CdHgZnS₃ (Pmm2), In(Zn) (site 2 of 2), 1-in-4 replacement by hybrid DFT (HSE06) (remark: doubtful: it includes the strain energy of another functional's geometry) -> ΔE_sub 1.35 eV
β-Mn₃Al₉Si, substitutional vanadium impurity at the Mn site, 1-in-6 replacement by AM05 (remark: doubtful: it includes the strain energy of another functional's geometry) -> ΔE_sub 0.40 eV
T′-lanthanum cuprate (I4/mmm), C(O) (6-fold site), 1-in-20 replacement by DFT (PBEsol) -> ΔE_sub 6.55 eV
BaRh₃Ge₂ (P6/mmm), La(Ba), 1-in-6 replacement by vdW-DF3-opt1 (remark: doubtful: it includes the strain energy of another functional's geometry) -> ΔE_sub -0.95 eV
wurtzite indium phosphide (P6₃mc), Ge(P), 1-in-18 replacement by DFT (PBEsol) -> ΔE_sub 1.44 eV
cubic copper nitride, As(Cu), 1-in-24 replacement by DFT (r2SCAN) -> ΔE_sub 2.36 eV
InGa₂P₂Sb (Imm2), Se(P) (next to 4 Ga), 1-in-10 replacement by SevenNet-0 (machine-learned potential) -> ΔE_sub -0.47 eV
Ga₆P₅As (P31m), N(P) (site 1 of 2), 1-in-15 replacement by mBEEF (remark: doubtful: it includes the strain energy of another functional's geometry) -> ΔE_sub 1.22 eV